DD-PBE0 on HSE06 geometries gives interstitial N in monoclinic HfO2 (space group P21/c) (charge 0, spin 1/2, about C1 symmetry) a combined contribution of all hafnium atoms to the net spin magnetisation of -0.01 electrons, a combined contribution of all nitrogen atoms to the net spin magnetisation of 0.70 electrons and a combined contribution of all oxygen atoms to the net spin magnetisation of 0.30 electrons.